Calculated properties

According to DD-r2SCAN, a pair made of hydrogen at an interstitial site and a fluorine dopant on an oxygen site in low quartz (SiO2) (net spin 0 μB at charge +2 and 1 μB at charge +1, in a metastable form at charge +1) (remark: one charge is never the lowest (negative U); the pair isn't bound at some charges) has a transition level ε(2+/+) measured from the VBM of 6.47 eV and a transition level ε(2+/+) measured down from the CBM of 4.11 eV.

At the DFT (r2SCAN) level, a pair made of a gallium-site vacancy and a cadmium dopant on a gallium site in GaP (in its lowest form at each charge) (remark: the pair may not be bound; not checked against measurements) shows a transition level ε(3-/4-) measured from the VBM of 1.47 eV, a dε(-3/-4)/dP, referenced to the VBM of 15 meV/GPa and a rate of change with pressure of EC − ET for the (-3/-4) level of -34 meV/GPa.

According to hybrid DFT (HSE06), a pair made of a tin dopant on a gallium site and a calcium dopant on a gallium site in GaN (in its lowest form at each charge) (remark: not checked against measurements) has a transition level ε(+/0) measured from the VBM of 0.26 eV, a dε(+1/0)/dP, referenced to the VBM of -3 meV/GPa and a rate of change with pressure of EC − ET for the (+1/0) level of 41 meV/GPa.

According to HSE06 + a hydrogenic model with r2SCAN's band mass, Sb on S's site in 2H-WS2 (P63/mmc) (remark: not checked against measurements) has a transition level ε(0/-) measured from the VBM of 0.09 eV and a transition level ε(0/-) measured down from the CBM of 1.50 eV.

At the HISS level, copper at an interstitial site in α-Al2O3 (#167) (net spin 2 μB at charge +3 and 1 μB at charge +2) (remark: this method missed its lab check) shows a transition level ε(3+/2+) measured from the VBM of 1.11 eV and a transition level ε(3+/2+) measured down from the CBM of 8.33 eV.

At the DFT (r2SCAN) level, an indium dopant on a hafnium site in polar orthorhombic HfO2 (#29) (net spin 0 μB at charge -1 and 1 μB at charge -2) (remark: one charge is never the lowest (negative U); one charge would lose its carrier to a band; the host itself traps this carrier about as well; this method missed its lab check) shows a transition level ε(-/2-) measured from the VBM of 5.18 eV and a transition level ε(-/2-) measured down from the CBM of -0.24 eV.

According to r2SCAN with HSE06 band edges, a bromine dopant on a fluorine site in beta-YF3 (on the 4c site with 3 Y + 8 F neighbours at a mean 2.63 Å) (remark: an unsure finite-size correction; the carriers may be the host's own; a charge may not be stable; the host's gap may be too narrow) has a transition level ε(4+/2+) measured from the VBM of 1.41 eV and a transition level ε(4+/2+) measured down from the CBM of 8.84 eV.

According to DFT (r2SCAN), a nickel dopant on a zirconium site in monoclinic ZrO2 (net spin 2 μB at charge -2 and 1 μB at charge -3) (remark: one charge would lose its carrier to a band; this method missed its lab check) has a transition level ε(2-/3-) measured from the VBM of 4.25 eV and a transition level ε(2-/3-) measured down from the CBM of -0.10 eV.

At the DD-PBE0 on r2SCAN geometries level, an extra Mn atom in fluorosilicate glass (SiOF) with 7% F (mean over cells' lowest sites) (remark: not checked against measurements; the glass is a bond-switching model) shows a transition level ε(2+/+) measured from the VBM of 6.02 eV and a transition level ε(+/0) measured from the VBM of 6.52 eV.

According to hybrid DFT (HSE06), an iridium dopant on a silicon site in zinc-blende SiGe (#216) (an ordered alloy, net spin 1 μB at charge 0 and 0 μB at charge -1) (remark: the same atoms are lower as another defect; the spin is unsure) has a transition level ε(0/-) measured from the VBM of 0.83 eV and a transition level ε(0/-) measured down from the CBM of 0.26 eV.

According to r2SCAN+rVV10 + SOC, Zn on S's site in free-standing monolayer 2H-MoS2 (remark: such values missed their lab check) has a transition level ε(+/0) measured from the VBM of 0.18 eV, a transition level ε(+/0) measured down from the CBM of 1.55 eV, an ε(+1/0) − E_vac of -5.94 eV, a transition level ε(0/-) measured from the VBM of 1.46 eV, a transition level ε(0/-) measured down from the CBM of 0.27 eV and an ε(0/-1) − E_vac of -4.66 eV.

According to hybrid DFT (HSE06), a beryllium-site vacancy in alpha-BeO (net spin 3 μB at charge +1 and 2 μB at charge 0) has a transition level ε(+/0) measured from the VBM of 1.19 eV and a transition level ε(+/0) measured down from the CBM of 8.37 eV.

According to DD-RSH-CAM, a nickel dopant on an arsenic site in monoclinic As2Se3 (on the 4e site with 3 Se neighbours at a mean 2.42 Å) (remark: a less sure level; less sure for a partly filled d or f shell; this method missed its lab check) has a transition level ε(+/0) measured from the VBM of 0.27 eV, a transition level ε(+/0) measured down from the CBM of 1.89 eV, a transition level ε(0/-) measured from the VBM of 0.51 eV and a transition level ε(0/-) measured down from the CBM of 1.65 eV.

According to r2SCAN+rVV10 + SOC, zirconium adatom on a free-standing trigonal-prismatic (2H) MoTe2 monolayer (remark: the same atoms are lower as another defect; such values missed their lab check) has a transition level ε(2+/+) measured from the VBM of -0.15 eV, a transition level ε(2+/+) measured down from the CBM of 1.19 eV, an ε(+2/+1) − E_vac of -5.09 eV, a transition level ε(+/0) measured from the VBM of 0.66 eV, a transition level ε(+/0) measured down from the CBM of 0.38 eV and an ε(+1/0) − E_vac of -4.29 eV.

At the r2SCAN+rVV10 + SOC level, Cr adatom on freestanding monolayer 1T-HfS2 (remark: such values missed their lab check) shows a transition level ε(2+/+) measured from the VBM of 0.06 eV, a transition level ε(2+/+) measured down from the CBM of 1.50 eV, an ε(+2/+1) − E_vac of -6.58 eV, a transition level ε(+/0) measured from the VBM of 1.28 eV, a transition level ε(+/0) measured down from the CBM of 0.28 eV and an ε(+1/0) − E_vac of -5.36 eV.

At the DFT (r2SCAN) level, Al on Si's site next to B on Si's site in 3C-SiC (F-43m) (in its lowest form at each charge) (remark: the pair may not be bound; not checked against measurements) shows a transition level ε(-/2-) measured from the VBM of 0.76 eV, a dε(-1/-2)/dP, referenced to the VBM of 3 meV/GPa and a rate of change with pressure of EC − ET for the (-1/-2) level of -6 meV/GPa.

According to G₀W₀@r2SCAN + r2SCAN relaxation energies, a silver dopant on an aluminum site in yttrium aluminum garnet (Y3Al5O12) (on the 16a site with 6 O neighbours at a mean 1.92 Å) (remark: less sure for a partly filled d or f shell; the host's gap may be too narrow; a doubtful quasiparticle; not converged with the cell's size; not checked against measurements) has a transition level ε(2+/+) measured from the VBM of 1.23 eV.

According to r2SCAN+rVV10 with HSE06 band edges, ruthenium at an interstitial site in triclinic Ge4Se3S (#2) (an ordered alloy) (remark: a lower state may be missing; less sure for a partly filled d or f shell; a charge may not be stable) has a transition level ε(-/2-) measured from the VBM of 0.83 eV and a transition level ε(-/2-) measured down from the CBM of 0.63 eV.

According to hybrid DFT (HSE06), a sodium dopant on a niobium site in ferroelectric LiNbO3 (#161) (remark: a charge may not be stable; the host's gap is unsure) has a transition level ε(3+/2+) measured from the VBM of 1.57 eV, a transition level ε(3+/2+) measured down from the CBM of 3.56 eV, a transition level ε(2+/+) measured from the VBM of 1.63 eV, a transition level ε(2+/+) measured down from the CBM of 3.50 eV, a transition level ε(+/0) measured from the VBM of 1.78 eV and a transition level ε(+/0) measured down from the CBM of 3.35 eV.

According to DD-r2SCAN, a pair made of an indium-site vacancy and a tin dopant on a gallium site in monoclinic InGaZnO4 (#10) (with its cations ordered, on the In site with 6 O neighbours at a mean 2.19 Å, net spin 1 μB at charge -1 and 0 μB at charge -2) (remark: the same atoms are lower as another defect) has a transition level ε(-/2-) measured from the VBM of 1.90 eV and a transition level ε(-/2-) measured down from the CBM of 2.18 eV.

According to hybrid DFT (HSE06), a pair made of a gallium-site vacancy and a selenium dopant on an arsenic site in GaAs (in its lowest form at each charge) (remark: the spin is unsure) has a transition level ε(0/-) measured from the VBM of 0.27 eV, a dε(0/-1)/dP, referenced to the VBM of -7 meV/GPa and a rate of change with pressure of EC − ET for the (0/-1) level of 124 meV/GPa.

According to r2SCAN+rVV10 with HSE06 band edges, K on Al's site in Al4Sb3As (P-43m) (an ordered alloy) (remark: spin-orbit coupling matters here, and is left out) has a transition level ε(0/-) measured from the VBM of 0.51 eV, a transition level ε(0/-) measured down from the CBM of 0.91 eV, a transition level ε(-/2-) measured from the VBM of 0.93 eV and a transition level ε(-/2-) measured down from the CBM of 0.49 eV.

At the G₀W₀@r2SCAN + r2SCAN relaxation energies level, a bismuth dopant on a niobium site in B-Nb2O5 (#15) (remark: spin-orbit coupling matters here, and is left out; the host's gap is unsure; not converged with the cell's size; not checked against measurements) shows a transition level ε(0/2-) measured from the VBM of 2.19 eV.

According to DD-RSH-CAM, a carbon dopant on an antimony site in monoclinic BiSbTe3 (#10) (an ordered alloy) (remark: an unsure finite-size correction; spin-orbit coupling matters here, and is left out; a charge may not be stable; this method missed its lab check) has a transition level ε(+/0) measured from the VBM of 0.17 eV, a transition level ε(+/0) measured down from the CBM of 0.30 eV, a transition level ε(0/-) measured from the VBM of 0.31 eV and a transition level ε(0/-) measured down from the CBM of 0.16 eV.